Computed values

| compound | symmetry | system | functional | remark | result |
|---|---|---|---|---|---|
| indium gallium zinc oxide InGaZnO4 | P2/m | lithium-on-zinc substitution paired with a hydrogen interstitial, Ga and Zn ordered in rows, charge 0, atom: O with 2 Ga at 1.87 Å, 1 Li at 1.90 Å and 1 Zn at 2.29 Å, 1.9 Å from the defect | r²SCAN ΔSCF | such values missed their lab check | O 1s core-level shift relative to the same site in the perfect crystal -0.45 eV; O 1s core-level shift with respect to the site-averaged pristine bulk value -0.19 eV; O 1s initial-state CLS vs. the equivalent site in defect-free bulk -0.57 eV; final-state term of the O 1s CLS (referenced to the equivalent site in the defect-free bulk) 0.12 eV |
| α-cristobalite SiO2(101) with 4.9 Q³ silanols/nm² | - | O atom (in Cl3H2HfO3Zr; bonded to H and Zr; accepting an H bond from O) of the adsorbed product of the step Zr-O-H* + HfCl4 → Zr-O-HfCl3* + HCl (earlier: ZrCl4 binds at O-H and loses Cl as HCl, then H2O replaces the grafted group's Cl with OH, releasing HCl (three times)), adsorbate coverage of 0.61 per nm² | PBEsol ΔSCF on r²SCAN+rVV10 geometries | not checked against measurements; the product may have lower forms | EB(O 1s) − EB(O 1s of O bonded to 2 H in gas-phase H2O) -1.80 eV |